Q: What does HSE06 on r2SCAN geometries give for an In atom (bonded to 5 O at 2.08 to 2.17 Å) in non-crystalline In–Ga–Zn oxide with [In]:[Ga]:[Zn] = 2:1:1 (defect-free, melt-quenched sample 1) (remark: such values missed their lab check, which had only other elements; a learned potential made the glass)?
A: The ¹¹⁵In NMR quadrupolar coupling parameter C_Q is 131 MHz.

Task: estimate the HSE06 + Boltzmann transport with a constant mean free path result for TaNiB2 (space group #62) (crystal structure from r2SCAN, cell edges b, a, c in order of increasing length) (remark: the same calculation in r2SCAN missed its lab check; a component's sign depends on the scattering that is assumed; so anisotropic that a polycrystal's value can lie far from the mean).
Answer: ordinary Hall effect (OHE) coefficient in a weak a-axis magnetic field at 295 K (negative for electrons) 8.98 ×10⁻¹⁰ m³/C, ordinary RH at 295 K (H ∥ b, low-field limit, negative if electron-like) 11.8 ×10⁻¹⁰ m³/C, ordinary Hall coefficient R0 in the low-field limit (T = 295 K, H ∥ c, negative for electrons) 0.524 ×10⁻¹⁰ m³/C and 295 K ordinary Hall coeff. (low field, avg. over directions, − for electrons, + for holes) 7.11 ×10⁻¹⁰ m³/C